DFT results

compound, symmetry, method, result
Mg2ZnP2, P3m1, "a photovoltaic cell's simulation (drift-diffusion, with HSE06's gap and AMSET on r2SCAN's bands)", cell efficiency under the laser at 638 nm 0.00 %
Bi3In2Se7I, Pnma, "a photovoltaic cell's simulation (drift-diffusion, with HSE06's gap and AMSET on r2SCAN's bands)", cell efficiency under the laser at 638 nm 31.5 %; fill factor under the laser at 638 nm 71 %; short-circuit current per watt under the laser at 638 nm 476 mA/W; open-circuit voltage under the laser at 638 nm 0.93 V
InGeTe3, P-31m, "a photovoltaic cell's simulation (drift-diffusion, with HSE06's gap and AMSET on r2SCAN's bands)", cell efficiency under the laser at 638 nm 18.06 %; fill factor under the laser at 638 nm 73 %; short-circuit current per watt under the laser at 638 nm 510 mA/W; open-circuit voltage under the laser at 638 nm 0.49 V
Cu3PSe3S, Cm, "a photovoltaic cell's simulation (drift-diffusion, with HSE06's gap and AMSET on r2SCAN's bands)", cell efficiency under the laser at 638 nm 42.7 %; fill factor under the laser at 638 nm 83 %; short-circuit current per watt under the laser at 638 nm 511 mA/W; open-circuit voltage under the laser at 638 nm 1.00 V